DFT results

[r²SCAN with semicore states] amorphous InGaZnO4 (cooled at 270 K/ps), 24 In atoms, defect-free, quenched sample 7 (remark: such values missed their lab check, which had only other elements; a learned potential made the glass): mean size of the quadrupole coupling C_Q of ¹¹⁵In (over all) = 225 MHz, mean size of the quadrupole coupling C_Q of ¹¹⁵In (over the 9 bonded to 5 O) = 250 MHz, mean size of the quadrupole coupling C_Q of ¹¹⁵In (over the 13 bonded to 6 O) = 207 MHz